First-principles data

Crystal	Case	Theory	Remark	Energy of the molecule beside the bond before it reacts (relative to the free gas and the empty glass) [eV]
Si36N22C28H54 model of a-SiCN:H at 39 at% H	reaction Si-CH3 + HF → Si-F + CH4 of one molecule with one Si-CH3 bond, at one 1.87 Å bond picked as typical, with the attacked Si bonded to 1 H and 3 C, and the leaving C to 3 H and 1 Si at angles of 105°, 113° and 114° to the bond	PBE0-D3(BJ) on r2SCAN+rVV10 geometries	not checked against measurements; the glass is a bond-switching model	-0.51
amorphous SiOCN with 11% H (modelled as Si40O40N18C10H14)	reaction Si-C + H2 → Si-H + H-C of one molecule with one Si-C bond, at one 1.84 Å bond picked as typical, with the attacked Si bonded to 1 O, 2 N and 1 C, and the leaving C to 2 H and 2 Si at angles of 106°, 113° and 114° to the bond	r2SCAN+rVV10	not checked against measurements; the glass is a bond-switching model	-0.13
normal-density SiO2 continuous random network generated by bond switching	reaction Si-O + HF → Si-F + H-O of one molecule with one Si-O bond, at one 1.64 Å bond picked for a low transition state, with the attacked Si bonded to 4 O, and the leaving O to 2 Si at an angle of 129° to the bond	r2SCAN+rVV10	not checked against measurements; the glass is a bond-switching model	-0.60
hydrogenated amorphous silicon carbide (a-SiC:H, 42 at.% H, Si40C44H60 cell)	reaction Si-H + NH3 → Si-NH2 + H2 of one molecule with one Si-H bond, at one 1.48 Å bond picked as typical, with the attacked Si bonded to 1 H, 1 C and 2 Si, and the leaving H to 1 Si	r2SCAN on r2SCAN+rVV10 geometries	not checked against measurements; the glass is a bond-switching model	0.07
BPSG oxide with atomic ratios B/Si = 3/14 and P/Si = 2/14 (simulation cell Si28B6P4O75)	reaction B-O + H2 → B-H + H-O of one molecule with one B-O bond, at one 1.37 Å bond picked as typical, with the attacked B bonded to 3 O, and the leaving O to 1 B and 1 Si at an angle of 138° to the bond	PBE0-D3(BJ) on r2SCAN+rVV10 geometries	not checked against measurements; the glass is a bond-switching model	-0.11
porous low-k organosilicate glass (SiCOH) with two methyl groups per three Si atoms (simulated as Si27C18O45H54)	reaction Si-O + HBr → Si-Br + H-O of one molecule with one Si-O bond, at one 1.64 Å bond picked for a low transition state, with the attacked Si bonded to 3 O and 1 C, and the leaving O to 2 Si at an angle of 133° to the bond	r2SCAN+rVV10	not checked against measurements; the glass is a bond-switching model	-0.41
amorphous silicon oxycarbide with 9% C and no H (modelled as Si42C10O64)	reaction Si-C + HF → Si-F + H-C of one molecule with one Si-C bond, at one 1.97 Å bond picked for a low transition state, with the attacked Si bonded to 2 O and 2 C, and the leaving C to 4 Si at angles of 84°, 104° and 129° to the bond	PBE0-D3(BJ) on r2SCAN+rVV10 geometries	not checked against measurements; the glass is a bond-switching model	-0.46
hydrogenated amorphous silicon nitride (SiN:H) with 20% H (modelled as Si44N62H26)	reaction Si-H + HBr → Si-Br + H2 of one molecule with one Si-H bond, at one 1.48 Å bond picked for a low transition state, with the attacked Si bonded to H at 1.48, N at 1.72, N at 1.73 and N at 1.75 Å, and the leaving H to 1 Si	r2SCAN on r2SCAN+rVV10 geometries	not checked against measurements; the glass is a bond-switching model	-0.39